First-principles data

Formula; Space group; Functional; Result
intermetallic CoSn₄; I4₁/acd; DFT (r2SCAN); "Co 3d partial density of states at the Fermi level per eV per Co atom 0.62; Sn 5s partial density of states at the Fermi level per eV per Sn atom 0.075; Sn 5p partial density of states at the Fermi level per eV per Sn atom 0.22"
NbPd14Sb; P4/mmm; DFT (r2SCAN); "Nb 4d partial density of states at the Fermi level per eV per Nb atom 0.88; Pd 4d partial density of states at the Fermi level per eV per Pd atom 0.67; Sb 5s partial density of states at the Fermi level per eV per Sb atom 0.092; Sb 5p partial density of states at the Fermi level per eV per Sb atom 0.27"
calcium gallium silicide Ca₃GaSi₃; Imm2; DFT (r2SCAN); "Ca 3d partial density of states at the Fermi level per eV per Ca atom 0.43; Ga 4s partial density of states at the Fermi level per eV per Ga atom 0.074; Ga 4p partial density of states at the Fermi level per eV per Ga atom 0.31; Si 3p partial density of states at the Fermi level per eV per Si atom 0.20"
intermetallic BaPdSn₄; Cmcm; DFT (r2SCAN); "Ba 5d partial density of states at the Fermi level per eV per Ba atom 0.32; Pd 4d partial density of states at the Fermi level per eV per Pd atom 0.22; Sn 5s partial density of states at the Fermi level per eV per Sn atom 0.088; Sn 5p partial density of states at the Fermi level per eV per Sn atom 0.45"
ordered CoGa₀.₂₅Al₀.₇₅; Pmmm; DFT (r2SCAN); "Co 3d partial density of states at the Fermi level per eV per Co atom 0.27; Ga 4s partial density of states at the Fermi level per eV per Ga atom 0.004; Ga 4p partial density of states at the Fermi level per eV per Ga atom 0.080; Al 3p partial density of states at the Fermi level per eV per Al atom 0.081"
zirconium titanium iron arsenide Zr₂TiFe₄As₄; Pm; DFT (r2SCAN); "Zr 4d partial density of states at the Fermi level per eV per Zr atom 0.43; Ti 3d partial density of states at the Fermi level per eV per Ti atom 0.68; Fe 3d partial density of states at the Fermi level per eV per Fe atom 0.49; As 4s partial density of states at the Fermi level per eV per As atom 0.008; As 4p partial density of states at the Fermi level per eV per As atom 0.088"
ScPd; Pnma; DFT (r2SCAN); "Sc 3d partial density of states at the Fermi level per eV per Sc atom 0.73; Pd 4d partial density of states at the Fermi level per eV per Pd atom 0.085"
Y2RuSi2; C2/m; DFT (r2SCAN); "Y 4d partial density of states at the Fermi level per eV per Y atom 0.71; Ru 4d partial density of states at the Fermi level per eV per Ru atom 0.51; Si 3p partial density of states at the Fermi level per eV per Si atom 0.19"
Sr₆Au₂NS; P2₁/c; r2SCAN+rVV10; "Sr 4d partial density of states at the Fermi level per eV per Sr atom 0.64; Au 5d partial density of states at the Fermi level per eV per Au atom 0.032; N 2p partial density of states at the Fermi level per eV per N atom 0.31; S 3p partial density of states at the Fermi level per eV per S atom 0.14"
ordered LaIn₀.₈Al₀.₂; P4/mmm; DFT (r2SCAN); "La 5d partial density of states at the Fermi level per eV per La atom 0.51; La 4f partial density of states at the Fermi level per eV per La atom 0.052; In 5s partial density of states at the Fermi level per eV per In atom 0.033; In 5p partial density of states at the Fermi level per eV per In atom 0.19; Al 3p partial density of states at the Fermi level per eV per Al atom 0.15"
intermetallic Mg₆PdAu; I4/mmm; DFT (r2SCAN); "Pd 4d partial density of states at the Fermi level per eV per Pd atom 0.11; Au 5d partial density of states at the Fermi level per eV per Au atom 0.035"
Co₂O₃F; Cmcm; r2SCAN+U; "Co 3d partial density of states at the Fermi level per eV per Co atom 0.020; O 2p partial density of states at the Fermi level per eV per O atom 0.025; F 2p partial density of states at the Fermi level per eV per F atom 0.002"